Within RPBE, the (100) face of Ti4C3N [Pm-3m] (remark: on the Ti2CN side of (100), O next to Ti, H to C) is found to have a RPBE dissociative adsorption energy of H2O (adjacent fragments) of -0.26 eV.
Within RPBE, the (01-18) surface of Zr3TiN4 [R-3m] (remark: on (01−18), O next to Zr, H to N) is found to have a RPBE dissociative adsorption energy of H2O (adjacent fragments) of -0.66 eV.
Within RPBE, the (010) surface of ScHf2Sb [Cmcm] (remark: on (010), next to Sc) is found to have a RPBE dissociative adsorption energy of H2O (adjacent fragments) of -1.47 eV.
Within RPBE, the (110) surface of LiNiRuSi [F-43m] (remark: on (110), O next to Li and Ni, H to Ru) is found to have a RPBE dissociative adsorption energy of H2O (adjacent fragments) of -0.96 eV.
Within RPBE, the (111) face of Co3Ir [Pm-3m] (remark: on (111), next to Co and Ir) is found to have a RPBE dissociative adsorption energy of H2O (adjacent fragments) of 0.14 eV.
Within RPBE, the (001) face of Ti2GaGe3 [Amm2] (remark: on the second side of (001), O next to Ti, H to Ge) is found to have a RPBE dissociative adsorption energy of H2O (adjacent fragments) of 0.29 eV.
Within RPBE, the (001) face of ordered Hf0.8Zr0.2N [I4/m] (remark: on (001), O next to Hf, H to N) is found to have a RPBE dissociative adsorption energy of H2O (adjacent fragments) of -0.57 eV.
The (001) face of ScRuSn [I4/mmm] was studied in RPBE (remark: on (001), O next to Sc, H to Sn), where its RPBE dissociative adsorption energy of H2O (adjacent fragments) equals -0.18 eV.
Within RPBE, the (0001) face of D019 Ti3Al (remark: on (0001), O next to Ti, H to Al and Ti) is found to have a RPBE dissociative adsorption energy of H2O (adjacent fragments) of -2.22 eV.
The (11-2) surface of Ni7Ir3 [C2/m] was studied in RPBE (remark: on (11−2), next to Ir and Ni), where its RPBE dissociative adsorption energy of H2O (adjacent fragments) equals 0.01 eV.
Within RPBE, the (103) surface of YIrGe2 [Immm] (remark: on (103), O next to Y, H to Ir) is found to have a RPBE dissociative adsorption energy of H2O (adjacent fragments) of -1.21 eV.
The (111) face of NbMoB [Cmcm] was studied in RPBE (remark: on (111), O next to Nb, H to B, Mo and Nb), where its RPBE dissociative adsorption energy of H2O (adjacent fragments) equals -1.00 eV.
Within RPBE, the (012) face of Ni3PtGe4 [P2_1/m] (remark: on (012), O next to Ge, H to Ni and Pt) is found to have a RPBE dissociative adsorption energy of H2O (adjacent fragments) of -0.18 eV.
Within RPBE, the (100) surface of Ta3MnRu4 [P4/mmm] (remark: on the TaMnRu2 side of (100), O next to Ta, H to Mn, Ru and Ta) is found to have a RPBE dissociative adsorption energy of H2O (adjacent fragments) of -1.78 eV.